formula, symmetry, method, result
orthorhombic MoRh2, Cmcm, r²SCAN, ΔHf -0.25 eV/atom
triclinic Cs10Si4Te3, P1, r²SCAN, D_calc 3.70 g/cm^3; energy above the lowest-energy combination of other phases 45 meV atom⁻¹; cohesive energy of the solid 2.59 eV/atom